Simulation summary

[rev-vdW-DF2] α-cristobalite SiO2(101) with 4.9 single silanols per nm², band of the O-H stretch of OH bonded to Si (one mode per cell) at the reacting site after the step Ru(chd)(CO)3 → Ru(chd)(CO)2* + CO (chd = 1,3-cyclohexadiene), 1.6 nm² cell (remark: not checked against measurements; the product may have lower forms): integrated IR absorption intensity per cell, polarised along the surface normal = 12 km/mol